First-principles data

At the rev-vdW-DF2 level, the band of the O-H stretch of hydrogen-bonded OH bonded to Si (mixed with the antisymmetric C-H stretch of CH3 bonded to N; C-H stretch of CH3 bonded to N; the lower in wavenumber of 2 such; one mode per cell) at the reacting site before the step O-Mo(NMe2)3* → O-MoH(NMe2)2* + MeN=CH2 (earlier: Mo(NMe2)4 binds at O-H and loses NMe2 as HNMe2) on OH-terminated α-cristobalite SiO<sub>2</sub>(101) with 4.9 single Si-OH groups per nm² (1.6 nm² cell) shows a mean length of the bonds involved in the stretch of 1.014 Å.